compound & space group & system & functional & remark & result \\
\hline
orthorhombic titanium vanadium niobium oxide TiV₂NbO₈ & #47 & under 20 GPa pressure & PBEsol & - & DOS near EF (about ±0.4 eV) 0.458 states/eV per atom; spin polarization near the Fermi level 73.93 %; highest spin magnetic moment among all atomic sites 1.011 Bohr magnetons \\
monoclinic zirconium vanadium selenide ZrVSe₄ & #7 & - & PBEsol & - & DOS near EF (about ±0.4 eV) 0.371 states/eV per atom; spin polarization near the Fermi level 71.45 %; highest spin magnetic moment among all atomic sites 1.135 Bohr magnetons \\
WSnSe4 & Pmn21 & at 1 GPa & rev-vdW-DF2 & - & DOS near EF (about ±0.4 eV) 0.422 states/eV per atom \\
orthorhombic cobalt zinc oxide CoZn₂O₃ & #36 & spin-polarized, FM & revTPSS & doubtful & DOS near EF (about ±0.4 eV) 0.065 states/eV per atom; spin polarization near the Fermi level -59.13 % \\
monoclinic Mo₃ReS₄Te₄ & #6 & - & SCAN & - & DOS near EF (about ±0.4 eV) 0.304 states/eV per atom \\
tetragonal hafnium antimonide Hf₂Sb & #129 & - & rSCAN & - & DOS near EF (about ±0.4 eV) 0.619 states/eV per atom \\
NbAs2 & Pa-3 & - & PBE & - & DOS near EF (about ±0.4 eV) 1.207 states/eV per atom; structural energy difference relative to the C2/m form 699.9 meV atom⁻¹ \\
orthorhombic indium lithium oxide InLi₇O₄ & #47 & - & PBE & - & DOS near EF (about ±0.4 eV) 0.230 states/eV per atom \\